Computed values

Y6C2OSe3 in C2/m by r2SCAN => interband ε2 (0.5 eV) 14, interband ε2 (0.75 eV) 4.1, interband ε2 (1 eV) 3.0, interband ε2 (1.25 eV) 2.0, interband ε2 (1.5 eV) 2.9, interband ε2 (2 eV) 4.1
orthorhombic lanthanum magnesium indium telluride (LaMgInTe₃) in Cmcm, no. 63 by r2SCAN+rVV10 (remark: elastically unstable) => elastic constant (C44) -1.7 GPa, elastic constant (C55) 20.6 GPa, elastic constant (C66) 18.1 GPa
trigonal Pb₂(BO₃)Br in P321, no. 150 by r2SCAN => bulk modulus 33 GPa
rhombohedral palladium iridium selenide (Pd₃IrSe₈) in R3̄m, no. 166 by r2SCAN+rVV10 => mean interband ε2 from 800 to 2500 nm 22
V3CrFe2 in P4/mmm by r2SCAN => field gradient Vzz (Cr) 1.96 ×10²¹ V/m², field gradient's asymmetry (Cr) 0.00, quadrupole coupling size (Cr) 7.09 MHz, highest NQR line (Cr) 3.55 MHz, field gradient Vzz (Fe) -1.02 ×10²¹ V/m², field gradient's asymmetry (Fe) 0.00
triclinic C₁₀H₃₂CoN₆O₁₆S₂ in P1̄, no. 2 by r2SCAN+U+rVV10 => formation energy -0.73 eV per atom
monoclinic zirconium nickel silicide (ZrNiSi) in P2₁/m, no. 11 by r2SCAN => reflectance (450 nm) 48 %, reflectance (550 nm) 49 %, reflectance (633 nm) 52 %, reflectance (650 nm) 52 %
monoclinic cesium indium titanium iodide (Cs₂InTiI₆) in C2/m, no. 12 by HSE06 => sizes of the largest moments within atomic spheres (Ti) 0.94 μB
MgAgAu in Imm2 by r2SCAN => reflectance (450 nm) 57 %, reflectance (550 nm) 88 %, reflectance (633 nm) 90 %, reflectance (650 nm) 90 %
tetragonal Sr₂MnSi₂O₇ in P4̄2₁m, no. 113 by r2SCAN+U => electron density of states mass 0.47 m_e, effective density of conduction states at 300 K 8e+18 per cm³, distance to the next conduction band of its spin 1.73 eV, hole density of states mass 19 m_e, effective density of valence states at 300 K 2.1e+21 per cm³, distance to the next valence band of its spin 0.36 eV
monoclinic ZrSiAs₂ in Pm, no. 6 by r2SCAN => permittivity at 633 nm (ε1) 22, permittivity at 633 nm (ε2) 16
BaAuF6 in C2/m by r2SCAN => energy above hull 113 meV/atom, cohesive energy 3.57 eV/atom, density 5.41 g/cm³, formation energy with spin-orbit coupling -2.248 eV/atom
SrIr2B2 in Fddd by r2SCAN => formation energy -0.73 eV per atom
Sr2MnRh4Sn3 in P-4m2 by r2SCAN => largest spin moment within a sphere 4.03 μB
Zn2NiSeO6 in C2/c by r2SCAN+U => electrons per atom (filled shells, O 2p) 5.0, band centre from the valence band top (filled shells, O 2p) -3.42 eV
orthorhombic lithium zinc palladium fluoride (Li₂ZnPdF₈) in Cmmm, no. 65 by r2SCAN => volume 11.1 Å³ per atom